Computed values

Ca2MgMo3O8 in No. 12 by r2SCAN+U => computed minimum vertical gap between the valence and conduction bands 1.61 eV
RbIn5S8 in No. 12 by r2SCANh => computed minimum vertical gap between the valence and conduction bands 2.62 eV, crystallographic density Dx 4.53 g/cm3, energy above the convex hull of competing phases 1 meV/atom